am-Al₂O₃ with a surface OH concentration of 7.2 per nm², surface O atom (bonded to H and 2 Al; accepting an H bond from O, donating an H bond to Cl, donating an H bond to O; 2.5 Å below the adsorbate-free surface's top heavy atom) beside reacted ClF3 (split into ClFO (with O from the slab, with no bond to the surface) and 2 × F (on Al)), adsorbate coverage of 0.90 per nm²
functional: r²SCAN on r²SCAN+rVV10 geometries
remark: one small patch, and a learned potential made the glass; the surface is metastable, as it has a lower form; other products may be lower
Bader charge of O (ground state): -1.57 e
Bader charge of O (with the core hole, counting its charge): -0.91 e

α-cristobalite SiO2(101) with 2.4 OSiMe3 and 2.4 OH per nm², O atom (in N2O; bonded to N, and to Si of the surface) of reacted N2O (turned into CH3N2O (with CH3 from the slab, on Si)), coverage 0.61 per nm²
functional: r²SCAN on r²SCAN+rVV10 geometries
remark: one of several forms of this termination; other products may be lower
Bader charge of O (ground state): -0.99 e
Bader charge of O (with the core hole, counting its charge): -0.57 e
adsorbate's gain of Bader electrons with the core hole (which overstates the charge transfer): 0.35

amorphous HfO2 with 6.7 OH per nm², O atom (bonded to O and 2 Hf of the surface) of adsorbed atomic O, coverage 0.84 per nm²
functional: r²SCAN on r²SCAN+rVV10 geometries
remark: one small patch, and a learned potential made the glass; a bond of the surface opens; less sure, as electrons probably drifted into a level that the hole pulls down
Bader charge of O (with the core hole, counting its charge): -0.39 e
adsorbate's gain of Bader electrons with the core hole (which overstates the charge transfer): 0.71

InGaZnO4 (space group P2/m), interstitial N, Ga and Zn ordered in rows, charge +3
functional: r2SCAN meta-GGA
Bader charge of O (mean over 2 atoms 1.3 Å from the defect's centre): -0.70 e
Bader charge of In (one atom 2.3 Å from the defect's centre): 1.96 e
Bader charge of Ga (one atom 2.5 Å from the defect's centre): 1.91 e
Bader charge of O (mean over 2 atoms 2.6 Å from the defect's centre): -1.26 e
Bader charge of O (mean over 2 atoms 3.0 Å from the defect's centre): -1.27 e
Bader charge of Zn (one atom 3.0 Å from the defect's centre): 1.32 e